DFT results

orthorhombic W$_{2}$TaZrSi$_{2}$ [Fmm2] by OFR2 → DOS within ~0.2 eV of E$_{F}$ 0.749 states/eV per atom
rhombohedral CuBeAs [R$\bar{3}$m] by PBEsol → Debye temperature Θ$_{D}$ from the average sound velocity 342.1 K
ZrTaC2 [P4mm] by PBEsol → DOS within ~0.4 eV of E$_{F}$ 0.275 states/eV per atom
hexagonal InPdY [P$\bar{6}$2m] by r2SCAN → average volume per atom 21.8 Å^3/atom
Ru4S3OCl4 [P3m1] by rVV10 (remark: without LO-TO splitting) → highest-frequency Γ mode without LO–TO splitting 451 cm^-1
hexagonal Sr$_{3}$Na$_{3}$P$_{2}$Sb [P$\bar{6}$2m] by r2SCAN → average volume per atom 27.3 Å^3/atom
Ti2AlN [P63/mmc] by TPSS → DOS within ~0.2 eV of E$_{F}$ 0.465 states/eV per atom
trigonal AlIn$_{2}$P$_{3}$ [P$\bar{3}$m1], -3% biaxial (0001) strain at constant perpendicular cell length by vdW-DF3-opt2 → DOS within ~0.2 eV of E$_{F}$ 0.472 states/eV per atom, strain energy 22.62 meV/atom, average in-plane stress (tensile positive) -6.624 GPa